Calculated properties

compound & symmetry & theory & result \\
\hline
L10 MnPd & - & r2SCAN & mean linear thermal expansivity at 1000 K 13.4 ×10⁻⁶ K⁻¹ \\
FeTa$_{2}$O$_{6}$ (iron(II) tantalate) & No. 136 & r²SCAN+U & mean linear thermal expansivity at 100 K 2.1 ×10⁻⁶ K⁻¹; mean linear thermal expansivity at 200 K 3.9 ×10⁻⁶ K⁻¹; mean linear thermal expansivity at 300 K 5.0 ×10⁻⁶ K⁻¹; mean linear thermal expansivity at 400 K 5.6 ×10⁻⁶ K⁻¹; mean linear thermal expansivity at 500 K 6.0 ×10⁻⁶ K⁻¹; mean linear thermal expansivity at 700 K 6.3 ×10⁻⁶ K⁻¹ \\
Ti2GeSi & P21/m & r2SCAN & mean linear thermal expansivity at 1000 K 10.5 ×10⁻⁶ K⁻¹; mean linear thermal expansivity at 1300 K 10.7 ×10⁻⁶ K⁻¹ \\
LaRhGe$_{2}$ & No. 63 & r2SCAN & mean linear thermal expansivity at 100 K 7.3 ×10⁻⁶ K⁻¹; mean linear thermal expansivity at 200 K 9.5 ×10⁻⁶ K⁻¹; mean linear thermal expansivity at 300 K 10.0 ×10⁻⁶ K⁻¹; mean linear thermal expansivity at 400 K 10.2 ×10⁻⁶ K⁻¹; mean linear thermal expansivity at 500 K 10.4 ×10⁻⁶ K⁻¹; mean linear thermal expansivity at 700 K 10.5 ×10⁻⁶ K⁻¹ \\
monoclinic Cu$_{2}$SiS$_{3}$ & - & r2SCAN & mean linear thermal expansivity at 100 K 5.6 ×10⁻⁶ K⁻¹; mean linear thermal expansivity at 200 K 9.6 ×10⁻⁶ K⁻¹; mean linear thermal expansivity at 300 K 11.1 ×10⁻⁶ K⁻¹; mean linear thermal expansivity at 400 K 11.7 ×10⁻⁶ K⁻¹; mean linear thermal expansivity at 500 K 12.0 ×10⁻⁶ K⁻¹; mean linear thermal expansivity at 700 K 12.3 ×10⁻⁶ K⁻¹ \\
Y$_{2}$CdGe$_{2}$ & No. 127 & r2SCAN & mean linear thermal expansivity at 100 K 10.5 ×10⁻⁶ K⁻¹; mean linear thermal expansivity at 200 K 13.1 ×10⁻⁶ K⁻¹; mean linear thermal expansivity at 300 K 13.7 ×10⁻⁶ K⁻¹; mean linear thermal expansivity at 400 K 13.9 ×10⁻⁶ K⁻¹; mean linear thermal expansivity at 500 K 14.0 ×10⁻⁶ K⁻¹; mean linear thermal expansivity at 700 K 14.1 ×10⁻⁶ K⁻¹ \\
Ta5Ga3 & I4/mcm & r2SCAN & mean linear thermal expansivity at 100 K 5.3 ×10⁻⁶ K⁻¹; mean linear thermal expansivity at 200 K 6.9 ×10⁻⁶ K⁻¹; mean linear thermal expansivity at 300 K 7.4 ×10⁻⁶ K⁻¹; mean linear thermal expansivity at 400 K 7.6 ×10⁻⁶ K⁻¹; mean linear thermal expansivity at 500 K 7.7 ×10⁻⁶ K⁻¹; mean linear thermal expansivity at 700 K 7.8 ×10⁻⁶ K⁻¹ \\
BaTi$_{6}$O$_{13}$ (barium hexatitanate) & No. 2 & r2SCAN & mean linear thermal expansivity at 100 K 4.5 ×10⁻⁶ K⁻¹; mean linear thermal expansivity at 200 K 7.6 ×10⁻⁶ K⁻¹; mean linear thermal expansivity at 300 K 9.1 ×10⁻⁶ K⁻¹; mean linear thermal expansivity at 400 K 9.8 ×10⁻⁶ K⁻¹; mean linear thermal expansivity at 500 K 10.2 ×10⁻⁶ K⁻¹; mean linear thermal expansivity at 700 K 10.6 ×10⁻⁶ K⁻¹ \\